Calculated properties

According to RPBE, diffusion of the interstitial F along the (113) twin boundary in C54 TiSi2 (with a the shortest axis and c the longest) (remark: not checked against measurements; some host atoms leave their sites in the lowest form) has an E_seg relative to the same defect in bulk TiSi₂ (negative = bound) of -2.37 eV.